compound; space group; system; method; result
zinc-blende SiGe; F-43m; -2.25% biaxial strain in the (001) plane; PBE; "energy relative to the unstrained cell 10.64 meV/atom; mean in-plane stress, positive in tension -3.541 GPa"
Y4AsO4Cl; P2/m, no. 10; +1% uniaxial strain along [010]; r2SCAN; "energy relative to the unstrained cell 0.713 meV/atom; uniaxial stress, positive in tension 1.436 GPa"